DFT results

[r2SCAN+rVV10 on rev-vdW-DF2 geometries] clean Ag(111), ordered monolayer of the sulfonic acid C18H38O3S (R-SO3H → RSO3* + ½ H2, R = octadecyl), 3.97 molecules per nm², 2 per cell (remark: not checked against measurements): reaction energy per molecule relative to the uncoated surface and gas-phase molecules (negative = favorable) = -2.52 eV, work function of the surface without the monolayer = 4.55 eV
[r2SCAN+rVV10 on rev-vdW-DF2 geometries] uncoated AlN(101̄0) substrate, ordered monolayer of the phosphonic acid C12H27O3P (R-PO(OH)2 → RPO3H* + H*, R = dodecyl, H* on a surface anion), 2.59 molecules per nm², 2 per cell (remark: not checked against measurements; protons moved, so the layer isn't quite the equation's product): reaction energy per molecule relative to the uncoated surface and gas-phase molecules (negative = favorable) = -7.69 eV
[BEEF-vdW on rev-vdW-DF2 geometries] uncoated GaN(101̄0) substrate, ordered monolayer of the thiol C6H5F9S (R-SH → RS* + H*, R = 1H,1H,2H,2H-perfluorohexyl, H* on a surface anion), 2.03 molecules per nm², 1 per cell (remark: not checked against measurements): reaction energy per molecule relative to the uncoated surface and gas-phase molecules (negative = favorable) = -2.99 eV
[optB88-vdW on rev-vdW-DF2 geometries] bare Ru(10-10), ordered monolayer of the thiol C8H18S (R-SH → RS* + ½ H2, R = octyl), 3.49 molecules per nm², 2 per cell (remark: not checked against measurements): reaction energy per molecule relative to the uncoated surface and gas-phase molecules (negative = favorable) = -3.20 eV